{"compound": "Mo adatom on free-standing graphene with a 21.8° tilt grain boundary of pentagon-heptagon pairs", "system": "at its final position after adsorption", "method": "r2SCAN+rVV10", "remark": "this method missed its lab check", "distance from the sheet's mid-plane [Å]": 2.25}
{"compound": "one Ag atom on free-standing monolayer h-BN with a four-atom hole (one B and its three neighbours)", "system": "where it lands", "method": "r2SCAN+rVV10", "remark": "this method missed its lab check", "distance from the sheet's mid-plane [Å]": 1.39}
{"compound": "lone Zn atom on a substrate-free pristine 1T-HfS₂ single layer", "system": "at its final position after adsorption", "method": "r2SCAN+rVV10", "remark": "this method missed its lab check", "distance from the sheet's mid-plane [Å]": 3.93}
{"compound": "free-standing monolayer 1H-MoS₂ with a 21.8°, Mo-Mo-bonded 5-7 tilt boundary and one adsorbed Ir atom", "system": "in the ground-state configuration", "method": "r2SCAN+rVV10", "distance from the sheet's mid-plane [Å]": 1.10, "Bader charge of Ir [e]": -0.23, "Hirshfeld moment of Ir [μB]": 0.00, "net spin moment [μB]": 1, "shortest Ir-S distance [Å]": 2.35, "shortest Ir-Mo distance [Å]": 2.46}
{"compound": "one Mo atom on unsupported monolayer h-BN with a di-vacancy defect", "system": "at its final position after adsorption", "method": "r2SCAN+rVV10", "remark": "this method missed its lab check", "distance from the sheet's mid-plane [Å]": 1.02}
{"compound": "single Mo atom on suspended pristine single-layer 1H-WSe₂, 2% biaxial tension applied", "system": "transition state for permeation through the layer", "method": "r2SCAN+rVV10", "remark": "the top is a crossing of two electronic states", "distance from the sheet's mid-plane [Å]": 2.16, "Bader charge of Mo [e]": 0.67, "Hirshfeld moment of Mo [μB]": 2.29, "net spin moment [μB]": 4, "shortest Mo-Se distance [Å]": 2.37, "shortest Mo-W distance [Å]": 2.44}
{"compound": "one Y atom on suspended graphene containing a single C vacancy", "system": "at its final position after adsorption", "method": "r2SCAN+rVV10", "remark": "this method missed its lab check", "distance from the sheet's mid-plane [Å]": 1.79}
{"compound": "one Au atom on a freestanding ML h-BN membrane with a tetra-vacancy (B site and its three nearest-neighbour sites empty)", "system": "at its final position after adsorption", "method": "r2SCAN+rVV10", "remark": "this method missed its lab check", "distance from the sheet's mid-plane [Å]": 1.59}
{"compound": "one Zr atom on free-standing pristine monolayer 1H-WS2", "system": "where it lands", "method": "r2SCAN+rVV10", "remark": "this method missed its lab check", "distance from the sheet's mid-plane [Å]": 3.21}
{"compound": "one Co atom on a free-standing 1H-MoTe₂ monolayer with a top-bottom Te vacancy pair at the closest possible separation", "system": "at its final position after adsorption", "method": "r2SCAN+rVV10", "remark": "this method missed its lab check", "distance from the sheet's mid-plane [Å]": 1.85}
{"compound": "one Li atom on a free-standing 1H-MoSe₂ monolayer with a top-bottom Se vacancy pair at the closest possible separation", "system": "transition state for permeation through the layer", "method": "r2SCAN+rVV10", "distance from the sheet's mid-plane [Å]": 0.13, "Bader charge of Li [e]": 0.79, "Hirshfeld moment of Li [μB]": 0.03, "net spin moment [μB]": 1, "shortest Li-Mo distance [Å]": 2.25, "shortest Li-Se distance [Å]": 2.37}
{"compound": "one Rh atom on suspended graphene containing a single C vacancy", "system": "transition state for permeation through the layer", "method": "r2SCAN+rVV10", "distance from the sheet's mid-plane [Å]": 0.31, "Bader charge of Rh [e]": 0.33, "shortest Rh-C distance [Å]": 1.77, "deformation energy of the sheet [eV]": 2.39}
{"compound": "one Ag atom on free-standing graphene with a single C vacancy", "system": "where it lands", "method": "r2SCAN+rVV10", "remark": "this method missed its lab check", "distance from the sheet's mid-plane [Å]": 1.77}
{"compound": "one W atom on free-standing monolayer 1H-MoTe2 with two Te vacancies, one in each face and as close as they can be", "system": "where it lands", "method": "r2SCAN+rVV10", "remark": "this method missed its lab check", "distance from the sheet's mid-plane [Å]": 1.44}
{"compound": "isolated Fe atom on substrate-free 1T-PtSe₂ single layer with a cross-layer Se vacancy pair on nearest-neighbour top and bottom sites", "system": "transition state for permeation through the layer", "method": "r2SCAN+rVV10", "distance from the sheet's mid-plane [Å]": 0.09, "Bader charge of Fe [e]": 1.00, "shortest Fe-Se distance [Å]": 2.33, "shortest Fe-Pt distance [Å]": 2.44, "deformation energy of the sheet [eV]": 2.31}
{"compound": "single Ti atom on suspended pristine single-layer 1H-MoS₂, 2% biaxial tension applied", "system": "transition state for permeation through the layer", "method": "r2SCAN+rVV10", "distance from the sheet's mid-plane [Å]": 0.82, "Bader charge of Ti [e]": 1.53, "Hirshfeld moment of Ti [μB]": 0.00, "net spin moment [μB]": 0, "shortest Ti-S distance [Å]": 2.22, "shortest Ti-Mo distance [Å]": 2.49}
{"compound": "one Re atom on a perfect, vacancy-free 1H-WSe₂ ML sheet (freestanding)", "system": "in the ground-state configuration", "method": "r2SCAN+rVV10", "remark": "a lower state that displaces an atom of the sheet isn't counted", "distance from the sheet's mid-plane [Å]": 0.00, "Bader charge of Re [e]": 0.44, "Hirshfeld moment of Re [μB]": 0.56, "net spin moment [μB]": 1, "shortest Re-Se distance [Å]": 2.46, "shortest Re-W distance [Å]": 2.49}
{"compound": "lone Cd atom on a substrate-free pristine 1T-SnS₂ single layer", "system": "in the ground-state configuration", "method": "r2SCAN+rVV10", "distance from the sheet's mid-plane [Å]": 0.59, "Bader charge of Cd [e]": 0.96, "Hirshfeld moment of Cd [μB]": 0.00, "net spin moment [μB]": 0, "shortest Cd-S distance [Å]": 2.52}
{"compound": "Mn adatom on free-standing DV-graphene", "system": "transition state for permeation through the layer", "method": "r2SCAN+rVV10", "distance from the sheet's mid-plane [Å]": 0.00, "Bader charge of Mn [e]": 1.27, "Hirshfeld moment of Mn [μB]": 3.24, "net spin moment [μB]": 3, "shortest Mn-C distance [Å]": 1.85, "deformation energy of the sheet [eV]": 2.22}
{"compound": "isolated Ru atom on substrate-free 1T-HfS₂ single layer with a cross-layer S vacancy pair on nearest-neighbour top and bottom sites", "system": "at its final position after adsorption", "method": "r2SCAN+rVV10", "remark": "this method missed its lab check", "distance from the sheet's mid-plane [Å]": 1.55}
{"compound": "one Ni atom on suspended graphene containing a single C vacancy", "system": "at its final position after adsorption", "method": "r2SCAN+rVV10", "remark": "this method missed its lab check", "distance from the sheet's mid-plane [Å]": 1.06}
{"compound": "Cr adatom on freestanding perfect graphene, biaxially stretched by 4%", "system": "at its final position after adsorption", "method": "r2SCAN+rVV10", "remark": "this method missed its lab check", "distance from the sheet's mid-plane [Å]": 2.25}
{"compound": "one Mo atom on free-standing monolayer 1H-MoS2 with Re in place of one Mo", "system": "where it lands", "method": "r2SCAN+rVV10", "remark": "this method missed its lab check", "distance from the sheet's mid-plane [Å]": 2.60}
{"compound": "one Al atom on free-standing pristine monolayer 1H-WSe2, at 4% biaxial tension", "system": "at the transition state for passing through", "method": "r2SCAN+rVV10", "distance from the sheet's mid-plane [Å]": 1.83, "Bader charge of Al [e]": 2.01, "Hirshfeld moment of Al [μB]": 0.10, "net spin moment [μB]": 1, "shortest Al-Se distance [Å]": 2.23, "shortest Al-W distance [Å]": 2.40}
{"compound": "one Cs atom on free-standing graphene with a divacancy whose 4 rim atoms are replaced by N", "system": "at the transition state for passing through", "method": "r2SCAN+rVV10", "distance from the sheet's mid-plane [Å]": 0.00, "Bader charge of Cs [e]": 0.90, "Hirshfeld moment of Cs [μB]": 0.09, "net spin moment [μB]": 1, "shortest Cs-N distance [Å]": 2.43, "shortest Cs-C distance [Å]": 2.87}
{"compound": "Au adatom on free-standing graphene with a 21.8° tilt grain boundary of pentagon-heptagon pairs", "system": "at its final position after adsorption", "method": "r2SCAN+rVV10", "remark": "this method missed its lab check", "distance from the sheet's mid-plane [Å]": 2.36}
{"compound": "Sn single atom on defective free-standing 1H-MoS₂ monolayer with one missing Mo atom", "system": "in the ground-state configuration", "method": "r2SCAN+rVV10", "distance from the sheet's mid-plane [Å]": 0.00, "Bader charge of Sn [e]": 1.61, "shortest Sn-S distance [Å]": 2.51, "shortest Sn-Mo distance [Å]": 3.25}
{"compound": "Mg adatom on freestanding h-BN (monolayer) with a four-atom pore, made by removing one N and its three neighbours, with all 6 rim atoms replaced by O", "system": "transition state for permeation through the layer", "method": "r2SCAN+rVV10", "remark": "the saddle is unconfirmed", "distance from the sheet's mid-plane [Å]": 0.00, "Bader charge of Mg [e]": 0.54, "Hirshfeld moment of Mg [μB]": 0.00, "net spin moment [μB]": 0, "shortest Mg-O distance [Å]": 2.55, "shortest Mg-B distance [Å]": 2.95}
{"compound": "isolated Au atom on substrate-free 1T-HfSe₂ single layer with a cross-layer Se vacancy pair on nearest-neighbour top and bottom sites", "system": "transition state for permeation through the layer", "method": "r2SCAN+rVV10", "distance from the sheet's mid-plane [Å]": 0.00, "Bader charge of Au [e]": -0.81, "shortest Au-Hf distance [Å]": 2.61, "deformation energy of the sheet [eV]": 0.46}
{"compound": "one Hf atom on a perfect, vacancy-free 1H-MoSe₂ ML sheet (freestanding)", "system": "in the ground-state configuration", "method": "r2SCAN+rVV10", "remark": "a lower state that displaces an atom of the sheet isn't counted", "distance from the sheet's mid-plane [Å]": 0.00, "Bader charge of Hf [e]": 1.67, "Hirshfeld moment of Hf [μB]": 0.00, "net spin moment [μB]": 0, "shortest Hf-Se distance [Å]": 2.50, "shortest Hf-Mo distance [Å]": 2.50}
{"compound": "isolated Co atom on substrate-free 1T-PtS₂ single layer with a cross-layer S vacancy pair on nearest-neighbour top and bottom sites", "system": "at its final position after adsorption", "method": "r2SCAN+rVV10", "remark": "this method missed its lab check", "distance from the sheet's mid-plane [Å]": 1.33}
{"compound": "one Mn atom on a free-standing 1H-WS₂ monolayer with a top-bottom S vacancy pair at the closest possible separation", "system": "transition state for permeation through the layer", "method": "r2SCAN+rVV10", "distance from the sheet's mid-plane [Å]": 0.00, "Bader charge of Mn [e]": 0.00, "Hirshfeld moment of Mn [μB]": 1.90, "net spin moment [μB]": 1, "shortest Mn-W distance [Å]": 2.08, "deformation energy of the sheet [eV]": 3.97}